Computed values

With HSE06 + transition-state theory with a kT/h prefactor, we obtain for an intact Si–O bond close to the interface between amorphous SiO₂ and the amorphous InGaZnO₄ beneath it (model 2) (2.1 Å into the amorphous SiO2 from interface 1, total charge 0, reaction: Si-O + H2 → Si-H + H-O) (remark: one path at one site in one model; may include a change elsewhere in the stack; the reactants have a lower arrangement; not checked against measurements) a log10(kf/s⁻¹) with zero-point energy correction at 125 °C of -19.1 and a log10(kf/s⁻¹) with zero-point energy correction at 400 °C of -5.8.
With harmonic transition-state theory on rev-vdW-DF2, we obtain for formation of cyclo[CH₂CH₂CH₂CHCH]* and H* from cyclo[CH₂CH₂CH₂CH₂CH]* on the Ru(101̄5) facet (remark: this method missed its lab check on barriers) a log10 k_fwd (s⁻¹) at 200 °C of 13.0, a log10 k_fwd (s⁻¹) at 300 °C of 13.0, a log10 k_fwd (s⁻¹) at 400 °C of 13.0 and a log10(k_rev/s⁻¹) at 300 °C, per site at unit coverages of 7.4.
Calculations on a surface Si atom (bonded to 3 Si, and to Cl of the adsorbate; 0.3 Å below the adsorbate-free surface's top heavy atom) beside reacted HCl (split into Cl (on Si) and H (on Si)) on p(2×2) asymmetric-dimer reconstruction of clean Si(100) (adsorbed at an areal density of 0.85/nm²) with HSE06 ΔSCF on r2SCAN+rVV10 geometries (remark: other products may be lower) yield an EB(Si 2p3/2) (adsorbate-free surface E_vac = 0, calibrated to one experimental line) of 105.13 eV and a Si 2p3/2 binding energy shift relative to the substrate peak of 0.83 eV.
Calculations on an O vacancy holding two H (charge +1; as two H on metals; the missing O was bonded to 2 In and 1 Ga; nearest metals Ga at 1.7 Å, In at 2.1 Å, Zn at 3.1 Å, In at 3.3 Å and Zn at 3.3 Å) in amorphous In-Ga-Zn oxide (In:Ga:Zn = 5:1:6) with LAK on r2SCAN geometries (remark: not checked against measurements; a learned potential made the glass; the structure isn't a minimum in HSE06; this form is never the stable one in HSE06) yield an RMS field spread σB of the whole In, Ga and H EPR hyperfine pattern about its center of gravity of 18.5 mT, a second-moment width √M2 of the full In, Ga and H ESR hyperfine envelope omitting the nucleus with the largest share of M2 of 9.8 mT and a participation ratio (PR) of the spin density as a fraction of a roughly 160-atom cell of 0.037.
Calculations on a Ga atom (bonded to 5 O at 1.86 to 2.07 Å) in InGaZnO₄ in a low-density amorphous state at 5.53 g/cm³ (pristine structure from quench run 5) with LAK on r2SCAN geometries (remark: such values missed their lab check; a learned potential made the glass) yield a ⁷¹Ga quadrupolar coupling constant C_Q of -19.3 MHz.
With DFT-r2SCAN, we obtain for niobium metal (Nb) (Im3̄m, #229) (pure shear stress on the (112) plane in the [1̄1̄1] direction) a length of the most stretched Nb–Nb bond at 0% shear strain of 3.303 Å and a length of the most stretched Nb–Nb bond at 1.4% shear strain of 3.310 Å.
With r2SCAN+rVV10, we obtain for a shorted capacitor of (0001)-oriented wurtzite-type AlN with (001)-oriented, SrO-terminated SrIrO₃ electrodes (8 cation planes thick, cubic perovskite SrIrO3 strained to fit the film, abrupt single-domain model, planes counted from the interface that the polarization points away from) (remark: not checked against measurements; an electrode reconstructed) a mean QTAIM charge of the cations in cation plane 1 of 2.38 e, a mean QTAIM charge of the cations in cation plane 2 of 2.40 e, a mean QTAIM charge of the cations in cation plane 3 of 2.40 e, a mean QTAIM charge of the cations in cation plane 4 of 2.40 e, a mean QTAIM charge of the cations in cation plane 5 of 2.40 e and a mean QTAIM charge of the cations in cation plane 6 of 2.40 e.
Calculations on wurtzite GaN with 16.7% Ca and 16.7% Zr on the cation sublattice (no applied stress, one quasirandom Ga₃₂Ca₈Zr₈N₄₈ supercell, lowest-energy route found for polarity inversion of 48 f.u., path unconstrained) with DFT-r2SCAN (remark: not checked against measurements) yield a barrier height for polarization switching of 61.0 meV per formula unit.
With B3LYP-D4/C-PCM, we obtain for the aqueous-phase oxidation of In(OH)₂(H₂O)-AsH₂ (a cluster representing InAs) at the In-As bond by the HO₂⁻ ion (1 M etchant, +3 explicit H2O, multi-step oxidation) (remark: this method missed its lab check; the metal has fewer neighbors than in many solids, so may react far more easily than its film; the metal may hold too few waters; ωB97M-V's barriers on metals are below measured ones) a ΔG(lower → upper point) at T = 25 °C using the barrier-determining pair from ωB97M-V of 85.5 kJ/mol.
Calculations on ZB AlN containing 25% calcium and 25% hafnium (cation basis) (unstressed, disorder represented by a single Al₂₄Ca₁₂Hf₁₂N₄₈ quasirandom cell) with DFT-PBEsol (remark: not checked against measurements) yield an energy relative to the wurtzite phase of 134.1 meV per formula unit.
With PBEsol on r2SCAN geometries, we obtain for the single Shockley stacking fault (1SSF) (3,1) on the (0001) plane of carborundum (SiC) (P6₃mc, #186) (4H polytype, Zhdanov notation read towards the Si face, free-hole concentration p = 10×10²⁰ cm⁻³) (remark: not checked against measurements) a fault energy per unit area of 16.4 mJ/m².
With PBEsol + transition-state theory with r2SCAN vibrations, we obtain for TiAl₂ (Cmmm, #65) (off-stoichiometric with 0.2 at% extra Al, axes chosen so that a < b) (remark: the same calculation in r2SCAN missed its lab check on diffusion in compounds; a lower path may exist) an Arrhenius activation energy of the a-axis net-transport diffusion coefficient (not the tracer one) of Al at 300 °C of 3.17 eV, a log10 of the mass-transport (non-tracer) diffusion coefficient of Al along the a axis in cm²/s at 100 °C of -43.0, a log10 of the mass-transport (non-tracer) diffusion coefficient of Al along the a axis in cm²/s at 300 °C of -28.4 and a log10 of the mass-transport (non-tracer) diffusion coefficient of Al along the a axis in cm²/s at 400 °C of -24.2.
With LC-ωPBE-D3(BJ)/SMD//B3LYP-D4, we obtain for the neutral hydrolysis of the Si-O bond in the silicon oxynitride cluster model Si(NHSiH₃)(OSiH₃)(OH)-OSiH₃ in water (3 additional explicit water molecules, pure water, associative mechanism) (remark: this method missed its lab check; the change with temperature is unreliable) a log10 of the reaction rate per bond in 1/s from the Eyring equation for pure water at 80 °C of -0.8 and a log10 of the reaction rate per bond in 1/s from the Eyring equation for pure water at 160 °C of -0.2.
Calculations on the gas-phase dissociative electron attachment e⁻ + CrOF3 → CrOF2 + F⁻ with B2GP-PLYP-D3(BJ)//ωB97X-D3(BJ) (remark: not checked against measurements; spin-contaminated) yield a 0 K thermochemical limit for the reaction of -0.43 eV.
Calculations on a rutile TiO₂ supercell (8 formula units) containing 1 oxygen vacancy and 2 Dy substituting for Ti (minimum-energy arrangement among those tried, cell and ions relaxed to zero stress, Imm2, a ≤ b along the undistorted rutile axes) with DFT (LDA) (remark: the same calculation in PBEsol on the r2SCAN+rVV10 structure missed its lab check) yield an a-axis high-frequency permittivity ε∞ of 5.44, an ε^∞_bb of 5.44 and an electronic (ion-clamped) permittivity along c of 6.03.
Calculations on the reaction Al(C2H5)3* → Al(C2H5)2* + C2H5* on Al/Ni-terminated NiAl(110) precovered with 5.3 C2H5 per nm² (in-plane cell area 0.94 nm²) with harmonic transition-state theory on r2SCAN+rVV10//rev-vdW-DF2 (remark: the same calculation in rev-vdW-DF2 missed its lab check on clean surfaces' barriers; counts from the reactant's rearranged layer; the top may be too high, as its layer is in a higher form than the reactant's; may be too fast, as any rise to the separated fragments isn't counted) yield a log10(sr) at 300 °C, with sr the reactive sticking coefficient without blocking by the layer of -16.8.
With r2SCAN + T-matrix and Boltzmann transport, we obtain for substitutional H (H(C)) in cubic diamond (carbon) (defect charge -1, 2S = 2, H in a relaxed off-centre position, n_def = 1×10²⁰ cm⁻³, phonon-carrier scattering not included) (remark: this method missed its lab check on dopants that give free carriers; leaves out scattering by the defect's spin or reorientation) a LTC at 300 K with the defect modelled solely by its mass difference ΔM of 1660 W/(m·K) and a LTC at 300 K with the defect modelled solely by changes in interatomic force constants of 694 W/(m·K).
With HSE06-D3(BJ)//r2SCAN+rVV10, we obtain for the reaction O-Co(C5H5)* + H2O → O-Co(OH)* + CpH (co-reactant's ligand exchange; following O-H* + CoCp2 → O-Co(C5H5)* + CpH; the grafted Co is bonded to one O and one OH of the surface) on α-cristobalite SiO2(101) with 4.9 single silanols per nm² (1.63 nm² cell) (remark: r2SCAN+rVV10 missed its lab check on barriers; a spin crossing wasn't calculated; the reference surface isn't in its lowest form; the reference surface relaxed to a lower form) an energy of the transition state above the separated reactants of 0.36 eV and a reverse barrier from the adsorbed products of 0.30 eV.
With PBEsol on HSE06 geometries, we obtain for an interstitial H atom neighboring a Ga vacancy defect (Hᵢ–Vac(Ga)) in beta-gallia (-1 charge state, spin-1/2, at the Ga site with 4 O neighbors at an average distance of 1.84 Å, near-Cs symmetry) a total net spin on gallium atoms of -0.01 electrons, a total net spin on hydrogen atoms of 0.00 electrons and a total net spin on oxygen atoms of 1.01 electrons.
With DFT-HSE06, we obtain for a Sn atom occupying a Se lattice site (Sn(Se)) in orthorhombic germanium monoselenide a shortest Sn–Ge separation, defect charge 0 of 2.67 Å, a Sn dopant offset from the lattice site at q = 0 of 0.08 Å, a shortest Sn–Ge separation, defect charge -1 of 2.68 Å, a Sn dopant offset from the lattice site at q = -1 of 0.13 Å, a shortest Sn–Ge separation, defect charge -2 of 2.66 Å and a Sn dopant offset from the lattice site at q = -2 of 0.08 Å.
With LAK + Boltzmann transport with a constant relaxation time, we obtain for SnNbNi₂ (Fm3̄m, #225) (at the r2SCAN equilibrium geometry) (remark: the same calculation in r2SCAN missed its lab check on Hall coefficients for a constant mean free path; the lattice has imaginary phonons at 295 K in one or more functionals) a normal Hall coefficient at 295 K (low field, negative for n-type conduction) of -2.77 ×10⁻¹⁰ m³/C.
With r2SCAN-D4//ωB97X-D3(BJ), we obtain for the product complex of the gas-phase ligand exchange MoCl4 + Al(N(CH3)2)3 → Mo(N(CH3)2)Cl3 + Al(N(CH3)2)2Cl (triplet state) (remark: not checked against measurements) a relative enthalpy ΔH at 298 K (isolated reactants taken as zero) of -212.3 kJ/mol.
With PBE0-D3(BJ)//ωB97X-D3(BJ), we obtain for the gas-phase ion-pair formation e⁻ + Ga(allyl)3 → Ga(allyl)2⁺ + allyl⁻ + e⁻ (remark: not checked against measurements) a 0 K thermochemical limit for the reaction of 7.86 eV.
Calculations on gaseous ZnMe2(NCMe)⁺ (doublet, cation of: (acetonitrile)dimethylzinc) with ωB97X-D3(BJ) yield a net atomic charge of zinc in the Hirshfeld scheme of 0.58 e, a minimum Hirshfeld partial charge on any one CH3 ligand of -0.07 e, a most positive Hirshfeld partial charge among the CH3 ligands of 0.15 e, a Hirshfeld charge on the acetonitrile ligand of 0.34 e, an unpaired spin population on zinc from Hirshfeld analysis of 0.13 and a lowest spin population on any one methyl ligand from Hirshfeld analysis of 0.18.
With ωB97X-D3(BJ), we obtain for the gas-phase formation of In(NH₂NH)Cl₂ and HCl from InCl₃ and N₂H₄ by protonolysis an In-N distance (new bond, first product) of 1.98 Å, a first-product Mayer bond order for the newly created In–N bond of 1.12, a q_In (Hirshfeld, product 1) of 0.67 e, a length of the new hydrogen–chlorine bond in the second reaction product of 1.28 Å and a Mayer bond order of the new H-Cl bond in the second product of 0.99.
With r2SCAN+rVV10, we obtain for monoclinic P21/c Hf₀.₅Zr₀.₅O₂ with 12.5% cation-site Sc doping and 3.12% of O sites vacant for charge compensation (epitaxial constraint: polar phase (001), biaxial strain +2%, orientation of lowest energy for this phase, 1 SQS, Hf₁₄Zr₁₄Sc₄O₆₂) (remark: not checked against measurements) an orientationally averaged static dielectric constant, clamped cell of 17.8, a static permittivity normal to the film at fixed strain, with its long axis in the film's plane and its twofold axis in the film's plane of 19.4, an orientationally averaged ε∞ of 4.62, a lowest eigenvalue of the clamped static dielectric tensor of 15.4, an intermediate principal static dielectric constant at constant strain of 18.4 and a largest principal static εr at constant strain of 19.5.
Calculations on a neutral Mg atom interacting with a neutral Tl atom in vacuum (CM-frame energies, classical scattering off the repulsive wall of the lowest electronic state found) with scalar-relativistic ωB97M-V (remark: not checked against measurements) yield a momentum-transfer cross section at 100 eV of 4.08 Å², a momentum-transfer cross section at 300 eV of 2.48 Å², a momentum-transfer cross section at 1000 eV of 1.26 Å² and a momentum-transfer cross section at 3000 eV of 0.630 Å².
Calculations on gas-phase TiOF₂ fragmenting into TiOF and atomic fluorine with B2GP-PLYP-D3(BJ)//ωB97X-D3(BJ) (remark: not checked against measurements) yield a bond dissociation energy at 0 K of 6.44 eV.
With LAK + Boltzmann transport with a constant mean free path, we obtain for Ir₃Lu₅ (P6₃/mcm, #193) (at the r2SCAN equilibrium geometry) (remark: the same calculation in r2SCAN missed its lab check; the mean Hall coefficient's sign depends on the scattering that is assumed; may not be converged) an ordinary RH at 295 K (H ∥ a, low-field limit, negative if electron-like) of -8.53 ×10⁻¹⁰ m³/C, a weak-field ordinary Hall constant at 295 K for a c-axis field (positive if hole-like) of 1.81 ×10⁻¹⁰ m³/C and a directional mean of the ordinary Hall coefficient for ωcτ ≪ 1 at 295 K (RH < 0 for electrons) of -5.08 ×10⁻¹⁰ m³/C.
Calculations on a neutral N atom interacting with a neutral Ru atom in vacuum (lowest electronic state found, head-on collision, vs. center-of-mass energy) with scalar-relativistic CCSD(T) (remark: not checked against measurements) yield a r_min at 1 eV of 1.247 Å, a r_min at 3 eV of 1.211 Å, a r_min at 10 eV of 1.122 Å, a r_min at 30 eV of 0.988 Å, a r_min at 100 eV of 0.805 Å and a r_min at 300 eV of 0.627 Å.
With RPBE//r2SCAN+rVV10, we obtain for the reaction Zn(CF3COO)* + CF3COOH(g) → Zn(CF3COO)2* + H* (on O) at a top Zn atom (originally bonded to 3 O) on bare wurtzite ZnO(10-10) (1.34 nm² cell) (remark: not checked against measurements; a state may be metastable) a reaction energy of the ligand uptake step of -0.75 eV.
With PBEsol + transition-state theory with r2SCAN vibrations, we obtain for LuAl₃ (Pm3̄m, #221) (0.2 atomic percent excess aluminum) (remark: the same calculation in r2SCAN missed its lab check on diffusion in compounds; a lower path may exist) an Ea(Df.u., 300 °C) for net transport of whole formula units, non-tracer of 3.50 eV, a lg(D/(cm²/s)) for net, non-tracer transport of entire formula units, T = 100 °C of -48.2, a lg(D/(cm²/s)) for net, non-tracer transport of entire formula units, T = 300 °C of -31.8 and a lg(D/(cm²/s)) for net, non-tracer transport of entire formula units, T = 400 °C of -27.2.